{"formula": "TeAsCl", "sg": "#186", "case": "-2.4% uniaxial strain along [1-100]", "xc": "DD-RSH-CAM", "calculated bandgap [eV]": 1.81}
{"formula": "HgBe₃S₂Se₂", "sg": "#35", "xc": "GW (G0W0 from PBEsol)", "calculated bandgap [eV]": 2.81}